Calculated properties

Compound & Space group & System & experimental value & Functional & Remark & Result \\
\hline
rhombohedral Nb5Ta2(0001) surface & R-3m, #166 & film thickness 13.3 Å & - & r²SCAN+SOC & - & surface energy 2.9 J/m2 \\
hexagonal Sn5Mg(10-10) surface & P-62m, #189 & film thickness 14.8 Å & - & MACE-MPA-0 (machine-learned potential) & - & surface energy 0.3 J/m2 \\
tetragonal PtCs2Cl4 & P4/mmm, #123 & neutral point defect V_Cs, supercell of 28 atoms & - & r2SCAN & - & net spin moment of the cell 1 μB; largest spin moment on one atom 0.144 μB \\
tetragonal Bi2Sc2K2Se & I4/mmm, #139 & neutral point defect V_Se, 35-atom supercell, referenced to the pure elements & - & HSE06 & doubtful: it includes the strain energy of another functional's geometry & defect formation energy 3.6 eV \\
trigonal SnGa2Au2Sr & P-3m1, #164 & - & - & r2SCAN & - & density of states within about 0.2 eV of the Fermi level 0.341 states/eV per atom \\
Zr2CoGa & P21/m & (010) surface, 11.3 Å film & - & r²SCAN+rVV10 & - & density of states within about 0.2 eV of the Fermi level 0.825 states/eV per atom \\
rhombohedral Cr6W7 & R-3m, #166 & - & - & PBEsol & - & volume 14 Å³/atom \\
monoclinic Al2GaP2Sb & Cm, #8 & - & - & MACE-MPA-0 (machine-learned potential) & - & lowest optical phonon at the zone centre (negative if imaginary) 82.87 cm⁻¹ \\
orthorhombic Ga2ZnSr(001) surface & Cmcm, #63 & film thickness 13.4 Å & - & r²SCAN+SOC & - & density of states within about 0.2 eV of the Fermi level 0.436 states/eV per atom \\
monoclinic SnVHf2S8 & P2/m, #10 & - & - & rVV10 & - & lowest optical phonon at the zone centre (negative if imaginary) 45.21 cm⁻¹ \\
SrIrCoB2 & I-4m2 & (100) surface, 5.6 Å film & - & HSE06 & - & density of states within about 0.2 eV of the Fermi level 0.304 states/eV per atom \\
cubic HInO2 & P2_13, #198 & point defect Pb_In, site fraction 1/8 & - & optB86b-vdW & doubtful: it includes the strain energy of another functional's geometry & substitution energy 1.9 eV \\
hexagonal Au3La & P6_3/mmc, #194 & - & - & HSEsol & - & calculated band gap 0.0 eV \\
triclinic CrMo6TiN8 & P-1, #2 & neutral point defect V_Mo (site 1 of 3), supercell of 32 atoms & - & PBEsol & doubtful: it relaxed to a cell whose proportions differ from the given one's by over 8% & density of states within about 0.4 eV of the Fermi level 0.429 states/eV per atom; spin polarisation near the Fermi level -2.75 %; net spin moment of the cell 0.842 μB; largest spin moment on one atom 1.263 μB \\
TiSnPt2Se8 & Cm & sheet, 1 layer & - & HSE06+D3 & - & calculated smallest direct gap 1.337 eV \\
Sc5Ga2Si & Fmmm & neutral Sc-on-Ga antisite, 32-atom cell, from the pure elements & - & MS0 & doubtful: it includes the strain energy of another functional's geometry & defect formation energy 3.4 eV \\
monoclinic ordered Si0.5Ge0.5C & Cm, #8 & - & - & GFN1-xTB (tight binding) & - & mean electron mass 0.57 m_e \\
InAl2Se3 & C2/m & - & - & r²SCAN+D3(BJ) & - & energy of formation -0.7 eV/atom \\
LiCaAs & Pnma & (001) surface, 11.8 Å film & - & r2SCAN & - & surface energy 0.9 J/m2 \\
tetragonal Co4RuZr5(110) surface & P4/mmm, #123 & film thickness 9.0 Å & - & r²SCAN+rVV10 & doubtful: it includes the strain energy of another functional's geometry & surface energy 2.3 J/m2 \\
CaCuO2 & P4/mmm & Sn substituting for Cu, 8.33% Sn & - & r²SCAN-L & - & density of states within about 0.4 eV of the Fermi level 0.148 states/eV per atom \\
orthorhombic VNbTi2Si4 & Pmmm, #47 & - & - & LAK & - & density of states within about 0.4 eV of the Fermi level 0.499 states/eV per atom \\
orthorhombic MoTiW2Te8 & Pmm2, #25 & neutral point defect V_Te (next to 2 Mo and 1 W), 24-atom supercell, referenced to the pure elements & - & PET-MAD-S 1.6 (machine-learned potential) & doubtful: it includes the strain energy of another functional's geometry & defect formation energy 2.9 eV \\
Mg8Ag6AlGa & I4/mmm & - & - & SevenNet-l3i5 (machine-learned potential) & - & bulk modulus 57 GPa \\
rhombohedral La2GeI2 & R-3m, #166 & two-dimensional structure, 2 ML & - & LDA & - & ionization energy 5.1 eV \\
Mg2Mo3O8 & P63mc & Fe substituting for Mg (4-fold site), 1 in 4 & - & PBEsol & doubtful: this method may have relaxed the cell to another structure than the given one & substitution energy 3.7 eV \\
orthorhombic Ni4Pd3Ge4 & Imm2, #44 & point defect Al_Ge (9-fold site), site fraction 1/12 & - & HSE06 & - & density of states within about 0.4 eV of the Fermi level 0.267 states/eV per atom \\
tetragonal Au3MnTi4 & P4/mmm, #123 & - & - & PET-OMat-S (machine-learned potential) & - & elastic constant C44 56.74 GPa; Poisson's ratio (Hill average) 0.360 \\
HfWSi2C4 & P3m1 & - & - & PBEsol & - & energy of formation 0.1 eV/atom \\
A15 AuTa3 & - & - & band gap = 0 eV (A15, a metal, no gap) & r2SCAN & - & calculated band gap 0.0 eV \\
monoclinic InAgBaP2 & C2/m, #12 & - & - & r2SCAN & - & energy of formation -0.6 eV/atom \\
CoRuNb & - & slab model of the (11-20) surface, ~8 Å thick & - & r2SCAN & - & calculated band gap 0.0 eV \\